compound	system	method	remark	EB(Ru 3d5/2) (EF = 0, calibrated to one experimental line) [eV]	Ru 3d5/2 core-level shift with respect to the substrate line [eV]	Ru 3d5/2 core-level shift excluding final-state screening, relative to the same line of the substrate [eV]	Ru 3d5/2 XPS shift due to final-state effects, measured from the substrate's own peak [eV]
Ru(0001)-(2×2) with 0.25 ML of O in hcp sites	surface Ru atom (bonded to 9 Ru, and to C of the adsorbate; 1.1 Å below the adsorbate-free surface's top heavy atom) beside intact adsorbed CF, adsorbate coverage of 0.99 per nm²	r2SCAN ΔSCF on r2SCAN+rVV10 geometries	its lab check passed, but had no case like this; at best metastable, as a reacted form is lower	279.59	-0.41	-0.35	-0.06